Simulation summary

An ordered monolayer of the phosphonic acid C6H6F9O3P (R-PO(OH)2 → RPO3H* + H*, R = 1H,1H,2H,2H-perfluorohexyl, H* on a surface anion) on bare anatase TiO2(101) (2.07 molecules per nm², 2 per cell) was studied in rev-vdW-DF2 (remark: not checked against measurements), where its reaction energy per molecule (from the uncoated surface and the gas, negative if favourable) equals -2.56 eV and its reaction energy per area (from the uncoated surface and the gas, negative if favourable) equals -5.3 eV/nm².
Within optB88-vdW on rev-vdW-DF2 geometries, an ordered monolayer of the sulfonic acid C8H18O3S (R-SO3H → RSO3* + H*, R = octyl, H* on a surface anion) on adsorbate-free monoclinic ZrO2(001) surface (3.73 molecules per nm², 1 per cell) (remark: not checked against measurements; the surface may rebuild to a lower form) is found to have a reaction energy per molecule (from the uncoated surface and the gas, negative if favourable) of -3.73 eV.
Within BEEF-vdW on rev-vdW-DF2 geometries, an ordered monolayer of the amine C18H39N (R-NH2 → RNH2*, R = octadecyl) on bare GaN(10-10) (4.06 molecules per nm², 2 per cell) (remark: not checked against measurements; protons moved, so the layer isn't quite the equation's product) is found to have a reaction energy per molecule (from the uncoated surface and the gas, negative if favourable) of -2.69 eV.
Within rev-vdW-DF2, an ordered monolayer of the carboxylic acid C12H24O2 (R-COOH → RCOO* + H*, R = undecyl, H* on a surface anion) on pristine (10-10) face of AlN (2.59 molecules per nm², 2 per cell) (remark: not checked against measurements) is found to have a reaction energy per molecule (from the uncoated surface and the gas, negative if favourable) of -5.28 eV and a reaction energy per area (from the uncoated surface and the gas, negative if favourable) of -13.7 eV/nm².
An ordered monolayer of the phosphonic acid C6H2F5O3P (R-PO(OH)2 → RPO3H* + ½ H2, R = pentafluorophenyl) on bare Al(111) (4.15 molecules per nm², 2 per cell) was studied in optB88-vdW on rev-vdW-DF2 geometries (remark: not checked against measurements; a thicker slab binds a little more weakly), where its reaction energy per molecule (from the uncoated surface and the gas, negative if favourable) equals -3.18 eV.